First-principles data

Calculations on iPrOH adsorbed on fluorinated β-Ga2O3(010), with 2.9 terminal F and 8.7 bridging F per nm² (not dissociated, surface concentration 0.73E14 cm-2) with HSE06-D3//r2SCAN+rVV10 (remark: not checked against measurements; the surface is metastable, as it has a lower form; a bond of the surface opens) yield a binding energy to the surface (negative if bound) of -1.89 eV.

Calculations on the band of the C-C stretch of CH bonded to two C (mixed with the skeletal bend at CH bonded to two C; bend of CH bonded to two C; the 4th highest in wavenumber of 4 such; one mode per cell) at the reacting site after the step O-H* + SiPh(OMe)3 → O-SiPh(OMe)2* + MeOH on α-cristobalite SiO2(101) with 4.9 single silanols per nm² (1.6 nm² cell) with r2SCAN+rVV10 (remark: not checked against measurements; the product may have lower forms) yield an IR intensity per cell with the field normal to the surface of 0.5 km/mol.

With r2SCAN ΔSCF, we obtain for a Zn atom (neighbours O at 1.97, 1.97 and 1.99 Å; H at 1.65 Å; nearest metal Zn at 2.78 Å; 1.65 Å from the defect) at an O vacancy holding one H (charge -1; as H on metal; the missing O was bonded to 1 In, 1 Ga and 2 Zn; nearest metals Zn at 1.9 Å, Zn at 1.9 Å, In at 2.5 Å, Ga at 2.9 Å and In at 3.4 Å) in a-In–Ga–Zn–O with cation ratio In:Ga:Zn = 1:1:2 (remark: not checked against measurements; a learned potential made the glass; it may ionize in a larger cell; metals trap two of the electrons, and in HSE06 such forms are almost never as stable as charge +1; includes a lasting rearrangement of the glass; without the cell's charged background, about 0.2 eV higher per unit of positive charge) a ΔE_B(Zn 2p) with respect to the pristine-film Zn average of 0.48 eV.

Calculations on the gas-phase reaction SiF4 + NH3 → SiF3(NH2) + HF with CCSD(T)//PBE0-D3(BJ) (remark: not checked against measurements; the barrier from the reactants' complex may be much higher) yield a one-step enthalpic barrier at 298 K, measured from the isolated reactants of 116.5 kJ mol⁻¹.

With PW6B95-D3(BJ)//ωB97X-D3(BJ), we obtain for the gas-phase reaction Ru(EtCp)(dmpd) + Si(NH2)4 → Ru(NHSi(NH2)3)(EtCp) + Hdmpd (second reactant: a molecular model of an amino group; surface modeled: silicon nitride; Hdmpd: 2,4-dimethyl-1,3-pentadiene, dmpd: 2,4-dimethylpentadienyl) (remark: not checked against measurements; the new group bends back onto the metal, which a surface may not allow) an enthalpy change of the reaction at 298 K of 119.9 kJ mol⁻¹.

Calculations on AlB2 (P6/mmm) ((11-20) top surface, current along [0001], single crystal with fully diffuse surfaces) with r2SCAN + a Boltzmann size-effect model (remark: not checked against measurements; its bulk resistivity comes from a calculation that missed its lab check) yield a 295 K resistivity of a square nanowire, 5 nm × 5 nm cross-section of 17.0 micro-ohm cm, a 295 K resistivity of a square nanowire, 10 nm × 10 nm cross-section of 10.7 micro-ohm cm and a 295 K resistivity of a square nanowire, 20 nm × 20 nm cross-section of 7.22 micro-ohm cm.

With HSE06 on r2SCAN geometries, we obtain for a Ga atom (bonded to 4 O; 3.92 Å from the defect) at an O vacancy (charge +2; the missing O was bonded to 3 In; nearest metals In at 2.3 Å, In at 2.5 Å, In at 3.0 Å, In at 3.2 Å and In at 3.5 Å) in a-In–Ga–Zn–O with cation ratio In:Ga:Zn = 10:1:1 (remark: such values missed their lab check; a learned potential made the glass; the sign means little, as η is near 1) a ⁷¹Ga QCC (C_Q) of -11.9 MHz.

Calculations on an In atom (with a share of the trapped electrons; neighbours O at 2.16, 2.19, 2.29 and 2.33 Å; nearest metal In at 2.81 Å; 3.61 Å from the defect) at interstitial H (charge -1; as a hydroxyl; nearest metals In at 2.5 Å, Zn at 2.7 Å, In at 2.7 Å, In at 2.8 Å and In at 3.1 Å) in amorphous In-Ga-Zn oxide (In:Ga:Zn = 3:1:1) with r²SCAN (remark: such values missed their lab check, which had only other elements; a learned potential made the glass; it may ionize in a larger cell; metals trap two of the electrons, and in HSE06 such forms are almost never as stable as charge +1; includes a lasting rearrangement of the glass) yield a ¹¹⁵In NQCC (C_Q) of -174 MHz and an EFG tensor asymmetry of 0.88.

With HSE06+D3(BJ)//r2SCAN+rVV10, we obtain for Al4 cluster adsorbed on clean GaN(10-10) (no chemical reaction with the support) (remark: the same calculation in r2SCAN+rVV10 missed its lab check; the program warned about an electronic state) an energy of the heaped or upright form less the flat-lying form of 1.97 eV.

With r²SCAN, we obtain for (Zn, Zr)-codoped w-AlN with Zn on 8.33% and Zr on 8.33% of cation sites ((0001) film, 0% epitaxial strain, one Al40Zn4Zr4N48 SQS supercell) (remark: the same calculation in r2SCAN+rVV10 missed its lab check) a kt² of 7.9 %.

Calculations on the reaction GeH2(g) + Cl* → GeH2Cl* (insertion in a surface bond) at a surface Si atom on chlorine-terminated Si(001)-2×1 surface (2.36 nm² surface cell) with ωB97M-V//r2SCAN+rVV10 with a CCSD(T) cluster correction (remark: not checked against measurements) yield an adsorption energy before reaction (negative if bound) of -0.35 eV and an overall reaction energy, from the separated reactants to the product of -1.79 eV.

With LC-ωPBE, we obtain for a Si dangling bond (backed by two Si and one O) near the interface of HfO2/SiO2 on Si(001) (0.6 Å into the Si from interface 1, the upper (001) face of Si against SiO2, total charge 0, reaction: Si• + HCl → Si-Cl + H) (remark: one path at one site in one model; the released atom ends up bonded, not free; not checked against measurements) an E_IS relative to neutral DB + HCl(g) of 0.77 eV, an E_TS relative to neutral DB + HCl(g) of 1.46 eV and a reaction energy from isolated reactants to isolated products of 0.58 eV.